{"compound": "CaMg2SbAs", "space_group": "P-3m1", "system": "superlattice with 2/2 periodicity", "method": "DFT (PBEsol)", "hole mass (harmonic mean over directions) [m_e]": 0.238, "shear modulus (Hill average) [GPa]": 31.41, "Young's modulus (Hill average) [GPa]": 77.07, "elastic constant C11 [GPa]": 90.54, "elastic constant C12 [GPa]": 32.56, "elastic constant C13 [GPa]": 25.43}
{"compound": "gallium phosphide", "system": "+0.8% (001) biaxial strain", "measured": "GaP (F-43m): electron mass 0.25 m_e (n-type, cyclotron mass, B along [100], pulsed-field cyclotron resonance)", "method": "r2SCAN meta-GGA", "mean electron mass [electron masses]": 0.31}
{"compound": "PtAu", "space_group": "P4/mmm", "method": "DFT (PBE)", "elastic constant C13 [GPa]": 172.8, "elastic constant C33 [GPa]": 221.3, "elastic constant C44 [GPa]": 43.87, "Poisson's ratio (Hill average)": 0.414, "longitudinal speed of sound in a polycrystal [km/s]": 3.515, "transverse speed of sound in a polycrystal [km/s]": 1.343}
{"compound": "Li2CuSb", "space_group": "F-43m", "system": "uniaxially strained by +1% along [111]", "method": "PBE0", "theoretical band gap [eV]": 1.43}
{"compound": "ordered CuAl0.5In0.5Te2", "space_group": "I-4", "method": "DFT (PBEsol)", "density [g/cm³]": 5.730, "mean distance to the nearest neighbour [Å]": 2.595, "lattice constant a [Å]": 6.092, "lattice constant c [Å]": 12.17, "mean distance from In to its 4 nearest neighbours [Å]": 2.803, "mean distance from Al to its 4 nearest neighbours [Å]": 2.648}
{"compound": "CaNi2P2", "space_group": "I4/mmm", "system": "on the lattice of CaNi2Si2", "method": "DFT (PBE)", "density of states within about 0.2 eV of the Fermi level [states/eV per atom]": 0.484}
{"compound": "defect chalcopyrite zinc thiogallate", "system": "same cell size and shape as CdGa2S4", "method": "HSE06@PBE", "theoretical band gap [eV]": 3.07}
{"compound": "hexagonal lithium iodide", "system": "shear strain of +3% between the [11-20] and [0001] directions", "method": "PET-OMat-S (machine-learned potential)", "energy relative to the unstrained cell [meV/atom]": 0.450, "shear stress [GPa]": 0.147}
{"compound": "Zr2HfCN2", "space_group": "P-3m1", "method": "DFT (PBEsol)", "volume [Å³ per atom]": 12.0}
{"compound": "rock-salt TiN", "space_group": "Fm-3m", "system": "at 10 GPa", "measured": "TiN (Fm-3m) at ambient pressure: Young's modulus 450 GPa (298 K); TiN (cubic, Fm-3m) at ambient pressure: shear modulus 192 GPa, C11 631 GPa, C12 165 GPa", "method": "DFT (PBEsol)", "density of states within about 0.2 eV of the Fermi level [states/eV per atom]": 0.386, "mean Fermi velocity [10⁵ m/s]": 7.563, "shear modulus (Hill average) [GPa]": 222.1, "Young's modulus (Hill average) [GPa]": 548.2, "elastic constant C11 [GPa]": 748.5, "elastic constant C12 [GPa]": 141.6}
{"compound": "MgAlSi", "space_group": "P4/nmm", "system": "on the lattice of NaAlSi", "method": "r2SCAN meta-GGA", "density of states within about 0.2 eV of the Fermi level [states/eV per atom]": 0.391, "Drude plasma energy (mean over directions) [eV]": 6.567, "Drude plasma energy (in the basal plane) [eV]": 7.087, "resistivity times mean free path, ρλ (mean over directions) [10⁻¹⁶ Ω m²]": 11.35, "resistivity times mean free path, ρλ (in the basal plane) [10⁻¹⁶ Ω m²]": 9.975, "resistivity times mean free path, ρλ (along c) [10⁻¹⁶ Ω m²]": 15.67}
{"compound": "Sc2PC2", "space_group": "I4/mmm", "method": "DFT (PBEsol)", "energy of formation [eV per atom]": -0.50}
{"compound": "CaF2-type cobalt disilicide", "system": "at 15 gigapascals", "measured": "CoSi2 (Fm-3m) at ambient pressure: plasma energy 5.8 eV (optical)", "method": "r2SCAN meta-GGA", "density of states within about 0.2 eV of the Fermi level [states/eV per atom]": 0.299, "mean Fermi velocity [10⁵ m/s]": 8.222, "Drude plasma energy (mean over directions) [eV]": 6.838, "resistivity times mean free path, ρλ (mean over directions) [10⁻¹⁶ Ω m²]": 8.956}
{"compound": "YLuCo6B4", "space_group": "P6/mmm", "method": "DFT (PBEsol)", "density [g/cm³]": 8.790, "mean distance to the nearest neighbour [Å]": 2.184, "lattice constant a [Å]": 4.917, "lattice constant c [Å]": 5.962, "mean distance from Y to its 20 nearest neighbours [Å]": 2.878, "mean distance from Lu to its 20 nearest neighbours [Å]": 2.871}
{"compound": "Al2PAs", "space_group": "R-3m", "method": "DFT (PBEsol)", "volume [Å³ per atom]": 17.0}
{"compound": "AlB2-type niobium diboride", "system": "uniaxially strained by +2% along [11-20]", "measured": "unstrained NbB2 (C32, hexagonal, P6/mmm): resistivity 12 μΩ cm", "method": "r2SCAN meta-GGA", "resistivity at 300 K [μΩ cm]": 10.0}